{"formula": "ZrO₂ in the tetragonal P42/nmc structure with Y replacing 6.25% of the cations, charge-balanced by vacancies on 1.56% of the O sites", "case": "coherent with the (111) plane of the polar phase at +2% biaxial strain, in its own most stable orientation, one SQS supercell (Zr₃₀Y₂O₆₃)", "xc": "r2SCAN+rVV10", "remark": "not checked against measurements; the tetragonal cell is distorted, and is tetragonal only on average", "smallest pseudocubic lattice constant [Å]": 5.127, "intermediate pseudocubic lattice parameter [Å]": 5.141, "largest of the three pseudocubic cell lengths [Å]": 5.243}